Simulation summary

Compound	Case	Theory	Remark	a_iso(¹⁷O) [MHz]	Anisotropic ¹⁷O hyperfine coupling constant b (A∥ = a + 2b) [MHz]
corundum (Al2O3)	Al-site Hf complexed with the Al vacancy, charge +1, spin 3/2, about C1 symmetry, nucleus: O with 3 Al at 1.87 to 1.95 Å, with the most spin	r2SCAN on HSE06 geometries	the ground state is unsure; in a test radical the isotropic part was over 25% off the all-electron value	-31.6	-38.3